Computed values

Formula, Space group, Method, Remark, Electron band mass [m₀]
Ag₃PbP₇, P2₁/m, r2SCAN, doubtful, 0.57